Rh(111) (clean surface), F atom (in F5Mo; bonded to Mo, and to Rh of the surface; F-Mo 2.04 Å, F-surface Rh 2.23 Å; one of 2 alike) of the adsorbed product of the step MoF6 → MoF5* + F*, coverage 1.01 per nm²
functional: RPBE ΔSCF on r2SCAN+rVV10 geometries
remark: its lab check passed, but had no case like this; the product may have lower forms
BE(F 1s) relative to the Fermi edge with single-line experimental calibration: 683.16 eV

Ru(0001), with a quarter layer of O in hcp hollows (2×2), F atom (in F3S; bonded to S; one of 3 alike) of reacted SF4 (split into F3S (on Ru) and F (on Ru)), coverage 0.99 per nm²
functional: RPBE ΔSCF on r2SCAN+rVV10 geometries
remark: its lab check passed, but had no case like this; other products may be lower
BE(F 1s) relative to the Fermi edge with single-line experimental calibration: 685.98 eV

Ir(111) surface with a 1/4 ML (2×2) oxygen overlayer in fcc hollow sites, F atom (bonded to Ir of the surface) of reacted CF2 (split into CF (on Ir and O) and F (on Ir)), coverage 0.98 per nm²
functional: PBEsol ΔSCF on r2SCAN+rVV10 geometries
remark: its lab check passed, but had no case like this; other products may be lower
BE(F 1s) relative to the Fermi edge with single-line experimental calibration: 682.11 eV

bare (100) face of TiN, F atom (in C4F6; bonded to C; F-C 1.35 Å; one of 2 alike) of reacted octafluorocyclobutane (split into C4F6 (on Ti) and 2 × F (on Ti)), coverage 0.86 per nm²
functional: PBEsol ΔSCF on r2SCAN+rVV10 geometries
remark: its lab check passed, but had no case like this; other products may be lower; a charge-transfer final state, so the main line may lie higher
BE(F 1s) relative to the Fermi edge with single-line experimental calibration: 688.61 eV

W(110) (clean surface), F atom (bonded to Mo; one of 3 alike) of intact adsorbed MoF6, coverage 0.88 per nm²
functional: RPBE ΔSCF on r2SCAN+rVV10 geometries
remark: its lab check passed, but had no case like this; partly dissociated, with a bond stretched by over 18%; at best metastable, as a reacted form is lower
BE(F 1s) relative to the Fermi edge with single-line experimental calibration: 683.38 eV

fluorinated monoclinic HfO₂(1̄11) surface (18.3 F/nm²), surface F atom (bonded to 2 Hf; 0.9 Å below the surface's top heavy atom; one of 9 alike)
functional: r2SCAN ΔSCF on r2SCAN+rVV10 geometries
remark: its lab check passed, but had no case like this; the surface is metastable, as it has a lower form
vacuum-referenced F 1s core-level binding energy calibrated against one experimental peak: 692.22 eV

amorphous Al2O3 with 7.2 F per nm², F atom (in F3Si; bonded to Si; one of 2 alike) of reacted SiF4 (split into F3Si (on Al, F and O) and F (on Al)), coverage 0.90 per nm²
functional: HSE06 ΔSCF on r2SCAN+rVV10 geometries
remark: its lab check passed, but had no case like this; one small patch, and a learned potential made the glass; the surface is metastable, as it has a lower form; other products may be lower
F 1s core-electron binding energy (CEBE) from the adsorbate-free substrate's vacuum level on a scale anchored to one measured line: 693.46 eV

Mo(110) (clean surface), F atom (bonded to C; F-C 1.34 Å; one of 3 alike) of intact adsorbed hexafluoroacetylacetone (enol), coverage 0.89 per nm²
functional: r2SCAN ΔSCF on r2SCAN+rVV10 geometries
remark: its lab check passed, but had no case like this
BE(F 1s) relative to the Fermi edge with single-line experimental calibration: 687.69 eV

α-cristobalite SiO₂(101) surface with 2.4 OSi(CH3)3 and 2.4 OH groups per nm², F atom (in F2N; bonded to N; one of 2 alike) of reacted NF3 (split into CH3F2N (with CH3 from the slab, with no bond to the surface) and F (on Si)), coverage 0.61 per nm²
functional: HSE06 ΔSCF on r2SCAN+rVV10 geometries
remark: its lab check passed, but had no case like this; one of several forms of this termination; other products may be lower
F 1s core-electron binding energy (CEBE) from the adsorbate-free substrate's vacuum level on a scale anchored to one measured line: 691.59 eV

AlN(0001) with 3/4 ML of F (1 ML = one per top-layer Al atom), surface F atom (bonded to Al; 0.1 Å below the adsorbate-free surface's top heavy atom; one of 2 alike) beside reacted HCl (split into Cl (on Al) and H (on F)), coverage 1.00 per nm²
functional: PBEsol ΔSCF on r2SCAN+rVV10 geometries
remark: its lab check passed, but had no case like this; the slab has an unscreened polarization field; the slab's own field lowers the top's lines by roughly 0.55 eV against the substrate's; other products may be lower
F 1s core-electron binding energy (CEBE) from the adsorbate-free substrate's vacuum level on a scale anchored to one measured line: 690.44 eV

clean Si(100)-p(2×2) with buckled dimers, F atom (bonded to Ta; F-Ta 1.88 Å; one of 3 alike) of intact adsorbed TaF5, coverage 0.85 per nm²
functional: PBEsol ΔSCF on r2SCAN+rVV10 geometries
remark: its lab check passed, but had no case like this; partly dissociated, with a bond stretched by over 18%; less sure, as electrons probably drifted into a level that the hole pulls down
F 1s core-electron binding energy (CEBE) from the adsorbate-free substrate's vacuum level on a scale anchored to one measured line: 690.53 eV

pristine (010) facet of Pnma NiSi (smallest lattice constant b), F atom (bonded to Si of the surface) of reacted SiMe3F (split into C3H9Si (on Si) and F (on Si)), coverage 0.89 per nm²
functional: r2SCAN ΔSCF on r2SCAN+rVV10 geometries
remark: its lab check passed, but had no case like this; the thin slab distorts; the surface is metastable, as it has a lower form; other products may be lower
BE(F 1s) relative to the Fermi edge with single-line experimental calibration: 685.15 eV

amorphous InGaZnO₄ surface at a coverage of 6.9 OH per nm², F atom (in F4HOW; bonded to W; accepting an H bond from O; one of 4 alike) of the adsorbed product of the step O-WF5* + H2O → O-WF4(OH)* + HF (earlier: WF6 binds at O-H and loses F as HF), coverage 0.86 per nm²
functional: HSE06 ΔSCF on r2SCAN+rVV10 geometries
remark: its lab check passed, but had no case like this; one small patch, and a learned potential made the glass; the surface is metastable, as it has a lower form; the product may have lower forms
F 1s core-electron binding energy (CEBE) from the adsorbate-free substrate's vacuum level on a scale anchored to one measured line: 689.95 eV

fluorinated bixbyite Y₂O₃(111) slab with 3.1 bridge-site F atoms per nm² of surface, surface F atom (bonded to 3 Y; level with the surface's top heavy atom)
functional: PBEsol ΔSCF on r2SCAN+rVV10 geometries
remark: its lab check passed, but had no case like this
vacuum-referenced F 1s core-level binding energy calibrated against one experimental peak: 689.06 eV

bare (110) face of RuAl, F atom (in F5Mo; bonded to Mo, and to Al of the surface; F-Mo 2.20 Å, F-surface Al 1.83 Å; one of 2 alike) of reacted MoF6 (split into F5Mo (on Al and Ru) and F (on Al and Ru)), coverage 1.00 per nm²
functional: r2SCAN ΔSCF on r2SCAN+rVV10 geometries
remark: its lab check passed, but had no case like this; other products may be lower
BE(F 1s) relative to the Fermi edge with single-line experimental calibration: 684.48 eV

β-Si3N4(0001) with 6.0 NH2 and 6.0 NH per nm², F atom (bonded to N of the surface) of reacted F2 (split into FH2N (with NH2 from the slab, with no bond to the surface) and F (on Si)), coverage 0.67 per nm²
functional: HSE06 ΔSCF on r2SCAN+rVV10 geometries
remark: its lab check passed, but had no case like this; other products may be lower; less sure, as electrons probably drifted into a level that the hole pulls down
F 1s core-electron binding energy (CEBE) from the adsorbate-free substrate's vacuum level on a scale anchored to one measured line: 690.49 eV